DFT results

Q: What does HSE06 give for Os_Ti in rutile (TiO₂) (charge 0, spin 1, about D2h symmetry, nucleus: Ti with 6 O at 1.92 to 1.97 Å, 3.59 Å from the atom with the most spin, mean of 4 alike) (remark: hardly checked against measurements for such a metal)?
A: The ⁴⁷Ti principal hyperfine coupling constant (smallest in magnitude) is 0.27 MHz, the intermediate-magnitude principal value of the ⁴⁷Ti hyperfine tensor is 0.40 MHz, the largest-magnitude principal value of the ⁴⁷Ti hyperfine tensor is 0.55 MHz and the a_iso^core(⁴⁷Ti) is 0.07 MHz.